Computed values

Crystal; Space group; Case; Theory; Result
La2Pd3InSn4; P-4m2; neutral Sn vacancy (site 2 of 3), 30-atom cell; BEEF-vdW; density of electronic states g(E) within roughly 0.4 eV on either side of the Fermi level 0.488 states/eV per atom
anticotunnite magnesium silicide; -; Pb_{Mg} (12-fold site), 1 of 16 replaced; HSE; density of electronic states g(E) within roughly 0.4 eV on either side of the Fermi level 0.174 states/eV per atom
Ta₅V₅Ge₆; Amm2; Sn_{Ge} (site 2 of 4), 1 of 12 replaced; HSE; density of electronic states g(E) within roughly 0.4 eV on either side of the Fermi level 0.416 states/eV per atom
Sn2Te3; R-3m; -; HSE; density of electronic states g(E) within roughly 0.4 eV on either side of the Fermi level 0.434 states/eV per atom
ThRh4B4; P42/nmc; Ba substituting for Th, 1 in 4; HSEsol; density of electronic states g(E) within roughly 0.4 eV on either side of the Fermi level 0.323 states/eV per atom
TaNbCN; P3m1; Pb_{Ta} (next to 6 C), 1 of 12 replaced; r²SCAN; density of electronic states g(E) within roughly 0.4 eV on either side of the Fermi level 0.353 states/eV per atom
orthorhombic Ti₃Sn; -; -; r²SCAN; density of electronic states g(E) within roughly 0.4 eV on either side of the Fermi level 1.029 states/eV per atom
PtSTe; Pm; P_{Te} (site 1 of 4), 1 of 8 replaced; rev-vdW-DF2; density of electronic states g(E) within roughly 0.4 eV on either side of the Fermi level 0.289 states/eV per atom
VW₂B₂; P4/mbm; -; HSE; density of electronic states g(E) within roughly 0.4 eV on either side of the Fermi level 0.323 states/eV per atom
hexagonal close-packed aluminum; -; Hg_{Al}, 1 of 48 replaced; mBEEF; density of electronic states g(E) within roughly 0.4 eV on either side of the Fermi level 0.419 states/eV per atom
HfTaSe₄; P-3m1; V_{Ta}⁰, 36-site supercell; mBEEF; density of electronic states g(E) within roughly 0.4 eV on either side of the Fermi level 0.336 states/eV per atom
AgAl₇; Fm-3m; Pd_{Ag}, 1 of 4 replaced; rVV10; density of electronic states g(E) within roughly 0.4 eV on either side of the Fermi level 0.392 states/eV per atom
L21 Co₂FeAl; -; Ga_{Co}, 1 of 16 replaced; HSE; "density of electronic states g(E) within roughly 0.4 eV on either side of the Fermi level 0.160 states/eV per atom; spin polarization near the Fermi level 51.58 %; net magnetic moment of the simulation cell (spin only) 44 μB; largest local spin magnetic moment μ_spin 3.251 μB"
Sc₄CP₂; Pbam; -; HSEsol; density of electronic states g(E) within roughly 0.4 eV on either side of the Fermi level 0.524 states/eV per atom
ZrTa4; I4/m; -; GGA-PBEsol; density of electronic states g(E) within roughly 0.4 eV on either side of the Fermi level 1.346 states/eV per atom
Nb₄AgSnC₂; P-6m2; -; r²SCAN+D3(BJ); density of electronic states g(E) within roughly 0.4 eV on either side of the Fermi level 0.512 states/eV per atom